First-principles data

| Crystal | Space group | Case | Method | Remark | Result |
|---|---|---|---|---|---|
| HfZr2W3N6 | P3 | - | hybrid DFT (HSE06) | - | calculated energy gap 0.0 eV |
| ZnAgBa₄ | P4/mmm, no. 123 | - | rMS-RPBEl | - | DOS within ~0.4 eV of E_F 1.015 states/eV per atom |
| In₇Ag₄Au | Amm2, no. 38 | neutral In vacancy (6-fold site), 24-atom supercell, elemental reference states | DFT (r2SCAN) | - | ΔE_f 0.8 eV |
| (0 0 1) Ni₅GeAs₂ surface | Immm, no. 71 | 16.8 Å slab | DFT (r2SCAN) | - | DOS within ~0.2 eV of E_F 0.574 states/eV per atom |
| As₂Se₃ | C2/m, no. 12 | Ti substitutional on As (3-fold site), substituted fraction x = 1/12 | MACE-MPA-0 (machine-learned potential) | doubtful: it includes the strain energy of another functional's geometry | substitution energy E_sub -2.2 eV |
| Bi₂SSeI₂ | - | Cl substitutional on I (site 2 of 2) in a sheet, substituted fraction x = 1/12 | hybrid DFT (HSE06) | - | substitution energy E_sub -0.5 eV |
| Ba4Sr4Cu3AgSb4 | P-43m | - | r2SCAN+rVV10 | doubtful: it includes the strain energy of another functional's geometry | formation energy from the elements -0.7 eV atom⁻¹ |
| CoFe₆Ge | R3̄m, no. 166 | neutral Co vacancy, 32-atom simulation cell | PBEsol+DMFT | - | largest persistent d-electron local moment in the paramagnet 2.256 Bohr magnetons; max. d-shell μ_inst 2.576 Bohr magnetons |
| Cu₂BeI₄ | I4̄2m, no. 121 | - | DFT (LDA) | - | hole effective mass m_h* harmonically averaged over directions 0.713 mₑ |
| 1T-CaI₂ | - | ultrathin sheet, N = 4 layers | r2SCAN+D3(BJ)-ATM | - | electron band mass 0.63 mₑ |
| ZrPS | C2/m, no. 12 | Te substitutional on S, substituted fraction x = 1/10 | DFT (LDA) | - | DOS within ~0.4 eV of E_F 0.210 states/eV per atom |
| (0 0 1) Ag₂Te₃ surface | Immm, no. 71 | 5.0 Å slab | MS-B86bl | doubtful: it includes the strain energy of another functional's geometry | surface energy σ 0.2 J/m2 |
| (0001) Sn₂V surface | P6₄22, no. 181 | 12.1 Å slab | DFT (r2SCAN) | doubtful | work function φ 4.2 eV |
| RhCo | P-3m1 | (11-20) surface, 7.8 Å film | PET-OMat-S (machine-learned potential) | - | surface energy σ 2.2 J/m2 |
| Al₃ScGe₂Se₂ | I4/mmm, no. 139 | - | DFT-PBEsol | - | transverse sound velocity v_t of the polycrystalline aggregate 2.604 km s⁻¹; Debye temperature derived from elastic moduli 322.9 K; highest Γ-point phonon frequency of the simulation cell 268.8 1/cm |
| SnCu₂Cl₆ | R3, no. 146 | ultrathin sheet, 1L nanosheet | HSE06+D3 | - | cleavage energy 0.2 J/m2 |